DFT results

beta-Ga2O3 in C2/m, S on O's site next to interstitial H, charge +1, on the O site with 3 Ga at 1.84 to 1.94 Å, atom: Ga with 3 O at 1.81 to 1.86 Å and 1 S at 2.19 Å, 2.2 Å from the defect / DFT (r2SCAN) / QTAIM atomic charge of Ga in the ground state: 1.77 e / change in Ga Bader charge relative to the perfect crystal: -0.14 e
wurtzite GaN in P63mc, F on N's site, charge 0 / DFT (r2SCAN) / Bader partial charge q on one gallium atom lying 1.9 Å from the defect center: 1.67 e / Bader partial charge q on one gallium atom lying 2.0 Å from the defect center: 1.64 e / Bader partial charge q on one gallium atom lying 2.3 Å from the defect center: 1.30 e / avg. Bader charge (2 N sites, 2.6 Å from defect center): -1.60 e / Bader partial charge q on one nitrogen atom lying 2.8 Å from the defect center: -1.59 e / Ga QTAIM charge (single atom, 2.8 Å from the defect centre, lower-valued of 2 site types there): 0.99 e
zinc blende gallium arsenide, complex formed by a missing gallium atom and arsenic-site oxygen, defect charge of -2 / DFT (r2SCAN) / avg. Bader charge (3 Ga sites, 2.7 Å from defect center): 0.92 e / avg. Bader charge (3 As sites, 3.0 Å from defect center): -0.53 e / avg. Bader charge (6 Ga sites, 4.2 Å from defect center): 0.63 e / avg. Bader charge (3 As sites, 4.8 Å from defect center): -0.68 e